Formula, System, Method, Remark, Result
amorphous gallium zinc oxide with an atomic Ga:Zn ratio of 1:1, "O atom (bonded to 2 Ga and 1 Zn; 3.77 Å from the defect) at interstitial H (charge -1; as a hydroxyl; nearest metals Ga at 2.5 Å, Zn at 2.6 Å, Zn at 2.7 Å, Ga at 2.7 Å and Ga at 3.6 Å)", r²SCAN, such values missed their lab check; a learned potential made the glass; metals trap two of the electrons; includes a lasting rearrangement of the glass, quadrupole coupling C_Q of ¹⁷O 5.67 MHz; field-gradient asymmetry η 0.32
amorphous indium zinc oxide with an atomic In:Zn ratio of 2:1, "O atom (bonded to 1 In and 3 Zn; 3.43 Å from the defect) at interstitial H (charge -1; as H on metal; nearest metals In at 2.0 Å, In at 2.1 Å, In at 2.8 Å, In at 3.0 Å and Zn at 3.0 Å)", r²SCAN, such values missed their lab check; a learned potential made the glass; usually not the lowest form at this charge; includes a lasting rearrangement of the glass, quadrupole coupling C_Q of ¹⁷O 2.47 MHz; field-gradient asymmetry η 0.78
amorphous gallium zinc oxide with an atomic Ga:Zn ratio of 1:2, "O atom (bonded to 1 Ga and 3 Zn; 3.66 Å from the defect) at interstitial H (charge +1; as a hydroxyl; nearest metals Ga at 2.5 Å, Zn at 2.6 Å, Zn at 2.7 Å, Ga at 2.8 Å and Zn at 3.0 Å)", r²SCAN, such values missed their lab check; a learned potential made the glass; includes a lasting rearrangement of the glass, quadrupole coupling C_Q of ¹⁷O 4.93 MHz; field-gradient asymmetry η 0.24
amorphous InGaZnO_x (In/Ga/Zn molar ratio 1/4/1), "O atom (bonded to 1 In and 2 Ga; 2.90 Å from the defect) at an O vacancy (charge 0; the missing O was bonded to 1 In and 2 Ga; nearest metals Ga at 1.8 Å, In at 1.8 Å, Ga at 2.6 Å, Ga at 3.3 Å and Ga at 3.3 Å)", LAK on r2SCAN geometries, such values missed their lab check; a learned potential made the glass, quadrupole coupling C_Q of ¹⁷O 4.81 MHz
amorphous In-Ga-Zn oxide (In:Ga:Zn = 2:3:1), "O atom (of a hydroxyl; neighbours Ga at 2.00 Å (which has 5 O), In at 2.14 Å (6 O); H at 1.022 Å; 1.02 Å from the defect) at interstitial H (charge -1; as a hydroxyl; nearest metals In at 2.3 Å, Ga at 2.5 Å, Ga at 2.6 Å, Ga at 2.7 Å and Zn at 3.0 Å)", r²SCAN, "such values missed their lab check; a learned potential made the glass; metals trap two of the electrons, and in HSE06 such forms are almost never as stable as charge +1; includes a lasting rearrangement of the glass", quadrupole coupling C_Q of ¹⁷O 5.24 MHz; field-gradient asymmetry η 0.22
amorphous In-Ga oxide (In:Ga = 1:1), "O atom (bonded to 4 In; to 3 In without the defect; 3.42 Å from the defect) at an O vacancy (charge +2; the missing O was bonded to 3 In and 1 Ga; nearest metals In at 2.4 Å, In at 2.4 Å, Ga at 2.5 Å, In at 2.6 Å and Ga at 3.1 Å)", HSE06 on r2SCAN geometries, such values missed their lab check; a learned potential made the glass; includes a lasting rearrangement of the glass, quadrupole coupling C_Q of ¹⁷O 1.76 MHz
amorphous InGaZnO_x (In/Ga/Zn molar ratio 4/2/3), "O atom (bonded to 3 In and 1 Zn; 2.51 Å from the defect) at an O vacancy holding one H (charge -1; as H on metal; the missing O was bonded to 1 In, 1 Ga and 2 Zn; nearest metals Zn at 1.6 Å, Ga at 1.7 Å, Zn at 2.0 Å, In at 2.6 Å and Zn at 3.2 Å)", r²SCAN, "such values missed their lab check; a learned potential made the glass; it may ionize in a larger cell; metals trap two of the electrons, and in HSE06 such forms are almost never as stable as charge +1", quadrupole coupling C_Q of ¹⁷O 1.91 MHz; field-gradient asymmetry η 0.75
amorphous InGaZnO_x (In/Ga/Zn molar ratio 3/2/1), "O atom (bonded to 2 In, 1 Ga and 1 Zn at 1.91 to 2.37 Å), pristine, quenched model 7", r2SCAN with semicore states, such values missed their lab check; a learned potential made the glass, quadrupole coupling C_Q of ¹⁷O -3.11 MHz